DFT results

DFT-r2SCAN predicts that substitutional Cu on Al sites at the RuAl(110)/3C-SiC(111) interface (Si-terminated SiC) (one solute per 1.64 nm² of interface, lattice-matched at 13:20 surface cells with a 16.1° twist, mismatch strain of 0.8% and -1.3% taken up by SiC) (remark: not checked against measurements; an idealized interface, with no sites tried inside the SiC; the host has moments that may be an artifact; includes a transfer of charge that parted faces wouldn't have) has a free-surface segregation energy from a substitutional site in bulk RuAl (negative if bound) (solute on the SiC fracture surface) of 1.15 eV.